Formula & Symmetry & Method & Result \\
\hline
KAu$_2$ Laves phase & P6$_3$/mmc, #194 & LDA & density 11.33 g/cm³; states at Fermi level 0.24 per eV per atom \\
Rb$_2$PdH$_2$ & Fdd2, #43 & r2SCAN & energy of formation -0.3 eV/atom \\
Ca2SnO4 & Pbam & r2SCAN & electronic permittivity 3.66; lowest optical vibration at Γ 107 cm⁻¹; highest vibration at Γ, with the longitudinal shift 654 cm⁻¹ \\
BaAuAs & Cmcm, #63 & HSE06 & calculated band gap 0.3 eV \\